Task: estimate the DFT-HSE06 result for Ba on Hf's site next to S on O's site in monoclinic HfO2 in P21/c (charge +1, spin 1/2, on the O site with 3 Hf at a mean 2.08 Å, about C1 symmetry, nucleus: Hf with 6 O at 2.02 to 2.22 Å and 1 S at 2.48 Å, 2.48 Å from the atom with the most spin) (remark: this charge is never the stable one; the isotropic part lacks core polarization).
Answer: ¹⁷⁷Hf HFC principal value A_ii (lowest in magnitude) -11.3 MHz, ¹⁷⁷Hf A-tensor eigenvalue of intermediate magnitude -12.8 MHz and ¹⁷⁷Hf A-tensor eigenvalue of largest magnitude -14.9 MHz